First-principles data

crystal & space group & system & experiment & functional & remark & result \\
\hline
rock-salt SnSe & Fm$\bar{3}$m, #225 & +1.5% biaxial strain in the (111) plane & - & DFT-r2SCAN & - & strain energy 2.610 meV/atom; mean biaxial stress (tension positive) 1.143 GPa \\
MnAu$_{2}$In & Pmmm, #47 & - & - & DFT-HSE06 & - & total magnetic moment per atom 0.00 μB per atom \\
SrHF & P4/nmm, #129 & - & - & DFT-HSE06 & - & calculated VBM–CBM gap 3.99 eV \\
CaPbTe$_{2}$ & P4/mmm, #123 & - & - & DFT-PBEsol & - & lowest ω$_{opt}$(Γ) (< 0 if imaginary) 35.11 cm-1 \\
Hf$_{3}$PtS$_{4}$Te$_{4}$ & P2/m, #10 & - & - & r2SCAN+rVV10 & - & length of lattice vector a 6.670 angstrom; unit-cell parameter b 3.753 angstrom; c lattice constant 12.78 angstrom; mass density 7.112 g/cm3; mean nearest-neighbour (NN) spacing 2.624 angstrom; lattice parameter β (conventional cell) 92.31 deg \\
Sr2NiO4 & I4/mmm & spins ferromagnetic & - & v2-sregTM & - & total magnetic moment per atom 0.06 μB per atom \\
Hf$_{2}$CN$_{4}$ & P$\bar{3}$m1, #164 & +3% biaxial strain in the (0001) plane & - & DFT-HSE06 & - & atomic volume 12.8 Å³/atom \\
Hg$_{2}$Mg$_{2}$S$_{3}$Te & P4mm, #99 & - & - & r2SCAN-L & doubtful: it includes the strain energy of another functional's geometry & E$_{f}$ -0.70 eV/atom \\
Ir$_{2}$AgCuAl$_{6}$ & P3m1, #156 & - & - & MACE-MPA-0 (machine-learned potential) & - & K$_{0}$ 125 GPa \\
CdZn$_{6}$Se$_{7}$ & R3m, #160 & - & - & TASK & - & conduction-band effective mass 0.16 m0 \\
Ba$_{2}$IrPtS$_{6}$ & Fm$\bar{3}$m, #225 & - & - & DFT (LDA) & - & calculated VBM–CBM gap 0.00 eV \\
Sc5SiTe4 & I4/m & +3% biaxial strain in the (001) plane & - & DFT-r2SCAN & - & atomic volume 25.9 Å³/atom \\
CH$_{3}$Cl & P2$_{1}$/c, #14 & - & - & TASK & - & calculated VBM–CBM gap 6.87 eV \\
tetragonal zircon BiVO4 & I41/amd & +1.6% biaxial strain in the (100) plane & - & TASK & - & calculated minimum direct energy gap 3.396 eV \\
L10 TiRh & - & - & TiRh (phase not stated): formation enthalpy -143 kJ/mol (calorimetry at 1400 K, high-temperature mixing calorimetry) & DFT-r2SCAN & - & E$_{f}$ -0.80 eV/atom \\
MnBr$_{3}$ & R$\bar{3}$, #148 & spins alternating (10-10) planes & - & rev-vdW-DF2 & - & total magnetic moment per atom 0.00 μB per atom \\